First-principles data

When HfNi9Al2 in P4/mmm is calculated with DFT-r2SCAN, the quadrupole coupling size (Al) is 0.170 MHz and the highest NQR line (Al) is 0.051 MHz.
We ran DFT-r2SCAN on Ca2TaN3 in Cmc21 and found that its quadrupole coupling size (Ta) is 1846 MHz and its highest NQR line (Ta) is 396 MHz.
We ran r2SCAN+U on CuNiF₅ in #71 and found that its quadrupole coupling size (Ni) is 36.1 MHz and its highest NQR line (Ni) is 18.1 MHz.
When CrH₁₆C₈O₂Br₂ in #2 is calculated with r2SCAN+rVV10, the quadrupole coupling size (O) is 12.4 MHz, the highest NQR line (O) is 3.45 MHz, the field gradient Vzz (Br) is 13.0 ×10²¹ V/m², the field gradient's asymmetry (Br) is 0.77, the quadrupole coupling size (Br) is 96.7 MHz and the highest NQR line (Br) is 53.0 MHz.
When Cs2NaVO4 in P21/m is calculated with DFT-r2SCAN, the quadrupole coupling size (V) is 1.06 MHz and the highest NQR line (V) is 0.214 MHz.
We ran DFT-r2SCAN on Ba₂CaCrN₄ in #59 and found that its quadrupole coupling size (Ca) is 4.03 MHz, its highest NQR line (Ca) is 0.864 MHz, its field gradient Vzz (Cr) is -3.34 ×10²¹ V/m², its field gradient's asymmetry (Cr) is 0.18, its quadrupole coupling size (Cr) is 12.1 MHz and its highest NQR line (Cr) is 6.09 MHz.
We ran DFT-r2SCAN on BaCa₂Ag₄ in #71 and found that its quadrupole coupling size (Ca) is 0.395 MHz and its highest NQR line (Ca) is 0.085 MHz.
When BaMg₂Ir₂ in #139 is calculated with DFT-r2SCAN, the quadrupole coupling size (Mg) is 4.40 MHz and the highest NQR line (Mg) is 1.32 MHz.
When C₈H₂ClIN₂S₂Se₂ in #7 is calculated with r2SCAN+rVV10, the quadrupole coupling size (Cl) is 74.0 MHz and the highest NQR line (Cl) is 37.1 MHz.
When CaCuMg14O16 in Pmmm is calculated with r2SCAN+U, the quadrupole coupling size (Cu) is 134 MHz and the highest NQR line (Cu) is 68.9 MHz.
When TaNb₂VTe₈ in #160 is calculated with r2SCAN+rVV10, the quadrupole coupling size (V) is 7.37 MHz and the highest NQR line (V) is 1.58 MHz.
We ran DFT-r2SCAN on La₂InAlO₆ in #14 and found that its quadrupole coupling size (In) is 21.9 MHz, its highest NQR line (In) is 3.49 MHz, its field gradient Vzz (Al) is -0.26 ×10²¹ V/m², its field gradient's asymmetry (Al) is 0.26, its quadrupole coupling size (Al) is 0.925 MHz and its highest NQR line (Al) is 0.274 MHz.